compound, symmetry, system, functional, remark, result
Ir (iridium), "Fm-3m, no. 225", "(111) cleavage through a layer of substitutional Mo on Ir sites, 3.91 Mo per nm² or 1 per 4 primitive cells of the plane, neutral cell, cut between atomic planes 2.22 Å apart", RPBE on rescaled r2SCAN geometries, not checked against measurements, relaxed cleavage energy (sum over both faces) 4.40 J/m²
amorphous In-Zn oxide (In:Zn = 1:1), -, defect-free, r2SCAN ΔSCF, such values missed their lab check; a learned potential made the glass, "ΔΔE_B(O 1s − In 3d), atom-averaged, relative to crystalline In2O3, mean over 7 quenched samples -0.05 eV; minimum over 7 quenched samples of the change in the average O 1s minus In 3d binding-energy separation relative to crystalline In2O3 -0.14 eV; sample-minus-crystalline In2O3 shift in the mean O 1s − In 3d binding-energy difference, max over 7 quenched samples 0.04 eV; spread (1 SD) of the change in the mean O 1s − In 3d core-level binding energy separation among 7 quenched structures 0.07 eV; ΔΔE_B(O 1s − Zn 2p), atom-averaged, relative to crystalline ZnO, mean over 7 quenched samples -0.52 eV; minimum over 7 quenched samples of the change in the average O 1s minus Zn 2p binding-energy separation relative to crystalline ZnO -0.57 eV"
W2C, P-31m, "Nb migration by the vacancy mechanism, on W's site, paired with a vacancy of W, rich limits set by the pure elements or spontaneous vacancies, ignoring other compounds", PBEsol on r2SCAN geometries, the same calculation in r2SCAN missed its lab check; diffusion in real samples may be far faster, activation energy for diffusion including vacancy formation in the tungsten-rich limit 4.98 eV; activation energy for diffusion including vacancy formation in the carbon-rich limit 4.88 eV
"hexafluorobutadiene adsorbed on aminated monoclinic HfO2(001), with 3.8 bridging NH2 and 3.8 bridging OH per nm²", -, "coverage 0.95 per nm², intact", rev-vdW-DF2//r2SCAN+rVV10, "not checked against measurements; the surface is metastable, as it has a lower form; at best metastable, as a reacted form is lower in r2SCAN+rVV10", Ead (negative values indicate attraction to the surface) -0.42 eV
MgAl2O4 spinel, Fd-3m, interstitial Pd, HSE06 hybrid DFT, a further charge may be stable; a lower state may be missing; this method missed its lab check, lowest stable charge state -2 e
fluorinated bixbyite In2O3(111) with 3.4 F/nm², -, "ligand transfer F* + Zn(CH3)2 → CH3* + ZnF(CH3), which hands CH3 to a top In atom (originally bonded to 3 O and 3 F), 1.78 nm² cell", HSE06-D3(BJ)//r2SCAN+rVV10, not checked against measurements; the reagent may bind far more strongly at the surface's O, adsorption energy before reaction (negative if bound) -0.93 eV
"hmds⁻-forming DEA pathway of gaseous InCl2(hmds), e⁻ + InCl2(hmds) → InCl2 + hmds⁻", -, hmds: bis(trimethylsilyl)amido, ωB97M-V//ωB97X-D3(BJ), not checked against measurements, thermodynamic threshold energy at 0 K 0.75 eV
V_N near the interface of coherently strained Al0.5Ga0.5N on GaN(0001), -, "6.0 Å into the Al0.5Ga0.5N from interface 1, the Ga face, (0001), of GaN against Al0.5Ga0.5N, at a site bonded to 2 Al + 2 Ga, Fermi level at the VBM of GaN, against N2 molecules", HSE06 hybrid DFT, one site in one model; not checked against measurements, formation energy of the +3 charge state 0.32 eV; formation energy of the +2 charge state 1.10 eV; formation energy of the +1 charge state 1.70 eV; formation energy of the 0 charge state 5.07 eV; formation energy of the -1 charge state 8.72 eV